Computed values

KAlTe2 (No. 71); SevenNet-l3i5+D3(BJ) (machine-learned potential); enthalpy of formation -0.74 eV/atom